Computed values

A chlorine–vacancy defect pair (Cl_Se–V_W) in 2H-Se₂W was studied in HSE06 hybrid DFT (remark: another spin is within 0.1 eV), where its total magnetic moment in charge state 0 equals 1 μ_B, its total magnetic moment in charge state -1 equals 0 μ_B and its total magnetic moment in charge state -2 equals 1 μ_B.